Calculated properties

According to r2SCAN+rVV10, Ag(001) on TiO2-ended BaTiO3(001) (cubic perovskite structure) (remark: this method failed a lab check: a work of adhesion's change between two substrates) has a work of interfacial separation per unit area of 0.970 J m⁻², a work of adhesion W<sub>ad</sub> (at most 2γ_metal) of 0.973 J m⁻² and a contact angle of 104 degrees. According to r2SCAN+rVV10, Fm-3m Co<sub>2</sub>FeGa (110)/Fm-3m Ag (110) has an interface separation energy of 2.57 J m⁻², a smallest cross-interface atomic separation of 2.60 Å and a junction contact potential of 0.518 eV.